First-principles data

1. Nb-Bi compound Nb5Bi4 (space group I4/m, #87): r2SCAN shear modulus 33.2 GPa, elastic modulus 88.0 GPa, Poisson's ratio 0.32, density 10.5 g/cm^3, modulus of hydrostatic compression 82.9 GPa, A^U 9.4
2. KNiH9C2O10 (space group P-1, #2): r2SCAN+U magnitude of CQ(Ni) 3.68 MHz, highest pure quadrupole resonance frequency of nickel 2.01 MHz, C-site Vzz 2.86 ×10²¹ V/m², electric field gradient asymmetry η at the carbon nucleus 0.37
3. Ho2Au (space group Pnma): r2SCAN CIELAB lightness L* 78, colour parameter a* -2, b* coordinate in CIELAB colour space 7, C*ab 7
4. Rh-Pd-Sn compound Rh2PdSn (space group I4/mmm, #139): r2SCAN magnetic moment 0.17 Bohr magnetons per atom